Computed values

formula; space group; system; method; result
Ag₂Ga₂GeO₆; C2/m; at 6 GPa; PBEsol; "longest Ga bond length in the first coordination shell 1.990 Å; dilatation ΔV/V -5.221 %"
Fe₅Ga; Cmmm; -; r2SCAN; longest Ga bond length in the first coordination shell 3.066 Å
GaAl₄N₅; Immm; at 6 GPa; r2SCAN; "longest Ga bond length in the first coordination shell 2.068 Å; dilatation ΔV/V -2.095 %"
BiGaO3; Pcca; +1.2% uniaxial strain along [001]; r2SCAN; "longest Ga bond length in the first coordination shell 1.869 Å; mean strain normal to the load axis -0.300 %"
InGaAsSb; Pmm2; -3% uniaxial strain along [100]; r2SCAN; "longest Ga bond length in the first coordination shell 2.643 Å; mean strain normal to the load axis 0.737 %"
ZrCu₂Ni₂Ga; Imm2; biaxial ε∥ = +1%, (001) plane; r2SCAN; "longest Ga bond length in the first coordination shell 3.005 Å; out-of-plane strain ε⊥ for the (001) orientation -1.213 %"
GaAlN₂; Pmmn; -; r2SCAN; longest Ga bond length in the first coordination shell 2.118 Å
V₃Zn₆Al₂Ga; C2/m; at 8 GPa; r2SCAN; "longest Ga bond length in the first coordination shell 2.664 Å; dilatation ΔV/V -5.198 %"
Ga₃AlAsSb₃; Pmm2; -; r2SCAN; longest Ga bond length in the first coordination shell 2.673 Å
Ga; Cmcm; at 3 GPa; PBEsol; "longest Ga bond length in the first coordination shell 2.856 Å; dilatation ΔV/V -4.695 %"
InGa3SbAs3; Amm2; at 1 GPa; r2SCAN; "longest Ga bond length in the first coordination shell 2.632 Å; dilatation ΔV/V -1.523 %"